Calculated properties

## monoclinic Ga2F3 (#12), at 4 GPa
PBEsol results
volume: 13.3 Å³/atom

## rhombohedral Al3Co3Si (#166)
HISS results
transverse speed of sound in a polycrystal: 4.298 km/s
elastic Debye temperature: 618.6 K

## hexagonal NiPdBa2Sb2 (#187)
PBEsol results
bulk modulus: 57 GPa

## cubic NiSr3O4 (#221)
HSE06 results
remark: not the ground state
volume: 15.4 Å³/atom

## monoclinic ordered TlAlSe1.5Te0.5 (#6)
rev-vdW-DF2 results
calculated smallest direct gap: 0.559 eV

## trigonal PbTa2O6 (lead metatantalate) (#162)
r²SCAN0 results
calculated band gap: 4.99 eV

## orthorhombic Pd3Mg (#59)
PBEsol results
volume: 15.0 Å³/atom

## rhombohedral Hf2NiFeO6 (#146)
SCAN+rVV10 results
largest spin moment on one atom: 3.659 μB

## cubic MgMn2O4 (magnesium manganite) (#227), in the MgNi2O4 lattice
OFR2 results
density of states within about 0.4 eV of the Fermi level: 0.701 states/eV per atom
spin polarisation near the Fermi level: 57.45 %
largest spin moment on one atom: 3.512 μB

## tetragonal ordered VMn2Ge0.5Si0.5 (#123)
r2SCAN results
density of states within about 0.2 eV of the Fermi level: 0.830 states/eV per atom
shear modulus (Hill average): 128.2 GPa
Young's modulus (Hill average): 329.0 GPa
elastic constant C11: 412.9 GPa
elastic constant C12: 159.2 GPa
elastic constant C13: 168.3 GPa

## trigonal GaNiKF6 (#149), ↑↑↓ spin order
PBEsol results
mean distance to the nearest neighbour: 2.005 Å

## rhombohedral PrRbO2 (#166)
HSE06 results
magnetic moment: 0.50 μB/atom

## rhombohedral NiIrSi4 (#166), uniaxial strain ∥ [0001]: +1.6%
PBEsol results
density of states within about 0.2 eV of the Fermi level: 0.216 states/eV per atom
energy relative to the unstrained cell: 2.073 meV/atom
uniaxial stress, positive in tension: 2.693 GPa

## rhombohedral MoY3O6 (#148)
LDA results
remark: doubtful: a missing or small moment may come from starting with too little spin, or none
density of states within about 0.4 eV of the Fermi level: 0.609 states/eV per atom

## orthorhombic VMg3O4 (#65)
r2SCAN results
lattice constant a: 6.008 Å
lattice constant b: 8.476 Å
lattice constant c: 2.962 Å
density: 4.136 g/cm³
mean distance to the nearest neighbour: 2.095 Å

## Ca5In4Al (P4/mmm)
PET-OMAD-S (machine-learned potential) results
formation energy: -0.45 eV/atom